Simulation summary

DFT (r2SCAN) predicts that Fe$_{3}$MnSbAs (space group P4mm) has a density ρ of 7.43 g/cc, a cohesive energy of the solid of 3.79 eV/atom and a total density of states (TDOS) at E$_{F}$ of 0.624 per eV per atom. DFT (r2SCAN) predicts that K3Fe2O8 (space group R-3m) has a density ρ of 2.98 g/cc, an energy above the convex hull of competing phases of 59 meV per atom, a cohesive energy of the solid of 4.03 eV/atom and a total density of states (TDOS) at E$_{F}$ of 0.57 per eV per atom. DFT (PBE) gives Si7B (space group I-42m) a density ρ of 2.36 g/cc, an energy above the convex hull of competing phases of 100 meV per atom, a cohesive energy of the solid of 4.68 eV/atom and a total density of states (TDOS) at E$_{F}$ of 0.28 per eV per atom. DFT (r2SCAN) gives Pd$_{2}$BaAs$_{2}$ (space group I4/mmm) a density ρ of 7.47 g/cc, an energy above the convex hull of competing phases of 16 meV per atom, a cohesive energy of the solid of 4.03 eV/atom and a total density of states (TDOS) at E$_{F}$ of 0.43 per eV per atom. DFT (r2SCAN) predicts that Na5Cd4Pb11 (space group P4/mmm) has a density ρ of 8.60 g/cc, an energy above the convex hull of competing phases of 18 meV per atom, a cohesive energy of the solid of 2.17 eV/atom and a total density of states (TDOS) at E$_{F}$ of 0.40 per eV per atom. DFT (r2SCAN) gives NiY$_{2}$Si$_{2}$ (space group Cmcm) a density ρ of 4.91 g/cc, a cohesive energy of the solid of 5.28 eV/atom and a total density of states (TDOS) at E$_{F}$ of 0.49 per eV per atom. r2SCAN+U+rVV10 gives LiNiO2 (space group P-1) a density ρ of 4.96 g/cc and an energy above the convex hull of competing phases of 19 meV per atom. Experiment gives LiNiO2 (layered, R-3m) a density of 4.8 g/cm³ (theoretical (crystallographic) density). DFT (PBE) gives Mn3FeB4 (space group Pm) a density ρ of 6.63 g/cc, an energy above the convex hull of competing phases of -5 meV per atom, a cohesive energy of the solid of 5.67 eV/atom and a total density of states (TDOS) at E$_{F}$ of 0.42 per eV per atom. DFT (r2SCAN) predicts that Mo$_{3}$RbAs$_{3}$ (space group P6$_{3}$/m) has a density ρ of 5.66 g/cc, an energy above the convex hull of competing phases of 126 meV per atom, a cohesive energy of the solid of 4.01 eV/atom and a total density of states (TDOS) at E$_{F}$ of 0.74 per eV per atom. DFT (r2SCAN) predicts that LuCaCsF$_{6}$ (space group F$\bar{4}$3m) has a density ρ of 4.46 g/cc and a cohesive energy of the solid of 5.37 eV/atom. DFT (r2SCAN) predicts that Zr2NiP2 (space group P63/mmc) has a density ρ of 6.27 g/cc, an energy above the convex hull of competing phases of -45 meV per atom, a cohesive energy of the solid of 5.98 eV/atom and a total density of states (TDOS) at E$_{F}$ of 0.15 per eV per atom. r2SCAN+D4 predicts that C5H4OS2Br2 (space group C2/c) has a density ρ of 2.41 g/cc and an energy above the convex hull of competing phases of 213 meV per atom. DFT (r2SCAN) predicts that Sn$_{4}$Ni$_{4}$VTi$_{3}$ (space group P$\bar{4}$3m) has a density ρ of 7.32 g/cc, an energy above the convex hull of competing phases of 29 meV per atom, a cohesive energy of the solid of 4.65 eV/atom and a total density of states (TDOS) at E$_{F}$ of 0.23 per eV per atom. DFT (r2SCAN) gives Ni$_{3}$LaB$_{2}$ (space group P6/mmm) a density ρ of 7.94 g/cc, an energy above the convex hull of competing phases of 156 meV per atom, a cohesive energy of the solid of 5.36 eV/atom and a total density of states (TDOS) at E$_{F}$ of 0.67 per eV per atom. r2SCAN+D4 gives SbBO$_{2}$F$_{2}$ (space group P4bm) a density ρ of 5.01 g/cc and an energy above the convex hull of competing phases of 196 meV per atom. r2SCAN+rVV10 gives Ca4Sb2O (space group P21/m) a density ρ of 3.57 g/cc, an energy above the convex hull of competing phases of 137 meV per atom and a cohesive energy of the solid of 4.22 eV/atom. DFT (r2SCAN) predicts that chalcopyrite zinc silicon nitride has a density ρ of 4.93 g/cc, an energy above the convex hull of competing phases of 7 meV per atom and a cohesive energy of the solid of 4.89 eV/atom. DFT (PBE) gives YCo2 (space group P63/mmc) a density ρ of 7.39 g/cc, an energy above the convex hull of competing phases of 16 meV per atom, a cohesive energy of the solid of 4.91 eV/atom and a total density of states (TDOS) at E$_{F}$ of 1.40 per eV per atom. DFT (PBE) gives VTiN$_{2}$ (space group R$\bar{3}$m) (no spin) a density ρ of 5.77 g/cc, a cohesive energy of the solid of 6.65 eV/atom and a total density of states (TDOS) at E$_{F}$ of 0.57 per eV per atom. r2SCAN+rVV10 gives Rb2BaPb (space group Fm-3m) a density ρ of 4.94 g/cc, an energy above the convex hull of competing phases of 283 meV per atom, a cohesive energy of the solid of 1.86 eV/atom and a total density of states (TDOS) at E$_{F}$ of 0.00 per eV per atom. r2SCAN+rVV10 gives PdCs$_{2}$Sb$_{2}$ (space group Cmcm) a density ρ of 5.32 g/cc, an energy above the convex hull of competing phases of -40 meV per atom and a cohesive energy of the solid of 2.94 eV/atom. r2SCAN+rVV10 predicts that caesium tetrabromocadmate (space group Ama2) has a density ρ of 4.07 g/cc, an energy above the convex hull of competing phases of 43 meV per atom and a cohesive energy of the solid of 2.87 eV/atom. DFT (r2SCAN) predicts that epsilon-ZrH2 (space group I4/mmm) has a density ρ of 5.64 g/cc, an energy above the convex hull of competing phases of -58 meV per atom, a cohesive energy of the solid of 4.09 eV/atom and a total density of states (TDOS) at E$_{F}$ of 0.18 per eV per atom. In the lab, it shows a density of 5.6 g/cm³ (298 K) and a cohesive energy of 4.19 eV per atom. r2SCAN+U gives BeFe$_{2}$Te$_{4}$O$_{12}$ (space group I$\bar{4}$2d) a density ρ of 4.68 g/cc and an energy above the convex hull of competing phases of 20 meV per atom.